Task: estimate the r²SCAN result for interstitial H in theta-Al2O3 (space group C2/m) (charge +1, Cs symmetry, atom: the defect's H, with 1 O as neighbours).
Answer: H...O separation to the closest acceptor toward which the O-H bond is directed 2.16 Å, O···O separation in the O–H···O contact with the nearest acceptor that the bond faces 2.92 Å and ∠O–H···O (nearest acceptor faced by O–H) 134 deg